When a free-standing (110) film of 4 cation layers cut from tetragonal (P42/nmc) Hf0.5Zr0.5O2 (indexed on a 3.6 × 3.6 × 5.2 Å cell, Hf and Zr in alternate planes, bare, held to its symmetry) is calculated with r2SCAN on r2SCAN+rVV10 geometries (remark: not checked against measurements; keeps its phase only while its symmetry is held), the surface energy per unit area (mean of both faces) is 2.14 J m⁻², the energy with respect to the bulk monoclinic (P21/c) phase is 988.1 meV per cation and the magnitude of the vacuum-level step across the film is 0.00 eV. When a vacuum-separated ZrO₂ (100) slab containing 6 cation layers and constructed from the monoclinic structure (space group P21/c) (biaxially strained by -1.5%, no adsorbates) is calculated with r2SCAN on r2SCAN+rVV10 geometries (remark: not checked against measurements), the surface energy per unit area (mean of both faces, relative to the equally strained crystal) is 1.78 J m⁻², the energy relative to the unstrained bulk monoclinic (P21/c) phase is 522.7 meV per cation, the energy of the equally strained parent crystal relative to the unstrained bulk monoclinic (P21/c) phase is 25.1 meV per cation and the magnitude of the vacuum-level step across the film is 0.00 eV. When an unsupported 3-cation-layer (001) slab cleaved from ferroelectric o-HfO₂ (Pca21) (P_s along c, 1 × (OH⁻ on the + face, H⁺ on the − face) adsorbed per cell of area 26 Å²) is calculated with HSE06 on r2SCAN+rVV10 geometries (remark: not checked against measurements), the surface energy per unit area (mean of both faces, relative to the crystal and free H2O at 0 K) is 1.26 J m⁻², the excess energy over the bulk monoclinic (P21/c) polymorph and free H₂O molecules at 0 K is 759.7 meV per cation, the bulk energy of the parent phase with respect to monoclinic P21/c bulk is 72.4 meV per cation and the reaction energy ΔE per +/− charge pair deposited on the surfaces of the adsorbate-free slab, with H₂O as reactant (negative if downhill) is -3.299 eV. When a free-standing (112) film of 4 cation layers cut from anatase (I41/amd) TiO2 (bare) is calculated with r2SCAN+rVV10 (remark: not checked against measurements), the surface energy per unit area (mean of both faces) is 1.17 J m⁻² and the magnitude of the vacuum-level step across the film is 0.00 eV. When a free-standing (10-10) film of 3 cation layers cut from wurtzite (P63mc) AlN (bare) is calculated with HSE06 on r2SCAN+rVV10 geometries (remark: not checked against measurements; it may have no barrier to the lower form; only metastable), the surface energy per unit area (mean of both faces) is 2.33 J m⁻², the total energy minus that of bulk wurtzite (B4, P63mc) is 748.2 meV per cation and the magnitude of the vacuum-level step across the film is 0.01 eV.